First-principles data

## monoclinic Al4ScRbCTeSe5 (Cm)
r2SCAN meta-GGA results
theoretical density: 4.12 g/cc
energy relative to competing phases: 40 meV/atom
cohesion energy: 4.28 eV per atom

## Ti5Re3OsPd (Pm), (10-2) surface
r2SCAN meta-GGA results
γ_surf: 2.9 J/m^2

## orthorhombic La2Ba2GeSe3 (Pmma)
r2SCAN+rVV10 results
atomic volume: 33 Å³ per atom

## tetragonal YSi3 (I4/mmm)
r2SCAN meta-GGA results
shear modulus: 54 GPa
modulus of elasticity in tension: 136 GPa

## triclinic Ca3N4 (P-1), point defect He_i
r2SCAN meta-GGA results
remark: in a cell of 28 atoms
binding energy for single-He insertion: -0.29 eV
effective volume of one added helium atom: 1.7 Å^3

## orthorhombic SnAlTaTi5O (Pmn21), (011) slab
DFT (PBEsol) results
γ_surf: 2.0 J/m^2

## Zn2SI2 (P3m1)
r2SCAN+rVV10 results
magnetic moment per atom: 0.0 μ_B/atom

## tetragonal Ac2NTe (P4/nmm), (001) slab
r2SCAN meta-GGA results
γ_surf: 0.3 J/m^2

## orthorhombic RuZnF7 (Imma)
r2SCAN meta-GGA results
magnetic moment per atom: 0.0 μ_B/atom

## trigonal La4O5Se (P-3m1)
r2SCAN meta-GGA results
atomic volume: 18 Å³ per atom

## tetragonal BiCe2O6 (I4/mmm), (102) slab
r2SCAN+rVV10 results
γ_surf: 1.0 J/m^2

## monoclinic NiFeAs4 (P2/m)
r2SCAN meta-GGA results
incompressibility: 127 GPa

## Mg2Sc2O5 (C2/c)
r2SCAN meta-GGA results
atomic volume: 11 Å³ per atom

## cubic WV3C3 (I-43m)
r2SCAN meta-GGA results
remark: with spin-orbit coupling
energy relative to competing phases: 42 meV/atom

## tetragonal Cd4Pd (I4/m)
r2SCAN+rVV10 results
incompressibility: 92 GPa

## cubic Zn5Zr (F-43m)
r2SCAN meta-GGA results
magnetic moment per atom: 0.0 μ_B/atom